DFT results

Calculations on a substitutional Os impurity at the Al site in AlN (charge +3, spin 1, about C3v symmetry, nucleus: N with 1 Os at 1.90 Å and 3 Al at 2.01 Å, 1.9 Å from the atom with the most spin) with DFT-HSE06 yield an isotropic ¹⁴N hyperfine coupling a of 0.70 MHz, an axial ¹⁴N hyperfine coupling b (A∥ = a + 2b) of -2.81 MHz, a quadrupole coupling eQVzz/h of ¹⁴N of 2.10 MHz, a field-gradient asymmetry η of 0.00, a net spin on the atom (in its Voronoi cell) of 0.173 electrons and a net s spin on the atom (in its PAW sphere) of 0.002 electrons. With DD-PBE0 on HSE06 geometries, we obtain for a substitutional Hg impurity at the Ga site in GaN (charge +1, spin 1, about Cs symmetry, nucleus: N with 3 Ga at 1.91 to 1.95 Å and 1 Hg at 2.12 Å, 3.57 Å from the atom with the most spin, mean of 2 alike) an isotropic ¹⁴N hyperfine coupling a of 1.56 MHz, an axial ¹⁴N hyperfine coupling b (A∥ = a + 2b) of 3.30 MHz, a quadrupole coupling eQVzz/h of ¹⁴N of 1.43 MHz and a net spin on the atom (in its Voronoi cell) of 0.158 electrons.